When PtSnS4 (space group P-3m1, #164) (put: donor, on: anion, density: saturated, kelvin: 300, level: hse06-edges) is calculated with py-sc-fermi, on r²SCAN+rVV10's energies with HSE06's band edges, the log10 of the free electron concentration in cm⁻³ at 300 K is 17.7, the log₁₀ of the number of donor atoms incorporated in the lattice per cubic centimeter is 18.6 and the Fermi level position below the conduction band minimum at 300 K is 0.11 eV.